[DFT-r2SCAN] AgPN2 (I-42d), (213) slab (remark: may be polar): surface energy γ = 1.64 J/m^2
[DFT-r2SCAN] CaYBiSe4 (P2/m), (111) surface: surface energy γ = 0.36 J/m^2
[DFT-r2SCAN] Ti8MgCa7O24 (I-4m2), (114) slab: surface energy γ = 1.23 J/m^2
[DFT-r2SCAN] InHo2Se (Cmcm), (111) slab: surface energy γ = 0.74 J/m^2
[DFT (LDA)] Zr2YN3 (P-3m1), (01-12) slab: surface energy γ = 1.63 J/m^2
[r2SCAN+rVV10] Sc2MgTe4 (Fd-3m), (310) slab: surface energy γ = 0.61 J/m^2
[DFT-r2SCAN] AlMn5 (P2/m), (100) slab (remark: perhaps lowered by a distortion): surface energy γ = 1.86 J/m^2
[DFT-r2SCAN] TaZnO3 (P-1), (121) slab, another cut: surface energy γ = 0.56 J/m^2
[DFT-r2SCAN] Sn5Rh3Ca2 (Cmc2_1), (010) slab: surface energy γ = 0.91 J/m^2
[DFT-r2SCAN] NiYSb (F-43m), (100) slab, no spin (remark: may be polar): surface energy γ = 1.31 J/m^2
[DFT-r2SCAN] ZrBa4O6 (R-3c), (10-10) slab: surface energy γ = 0.76 J/m^2
[DFT-r2SCAN] Ga24IrNb7 (P4/mmm), (111) slab: surface energy γ = 1.06 J/m^2
[DFT-r2SCAN] WNa4O5 (P-1), (1-22) slab: surface energy γ = 0.72 J/m^2
[r2SCAN+rVV10] La5Te5S2 (C2/m), (101) slab: surface energy γ = 0.57 J/m^2
[DFT-r2SCAN] GaBiO3 (R3m), (11-23) slab: surface energy γ = 1.00 J/m^2
[DFT-r2SCAN] MoVKO6 (Pnma), (111) slab (remark: perhaps lowered by a distortion): surface energy γ = 0.36 J/m^2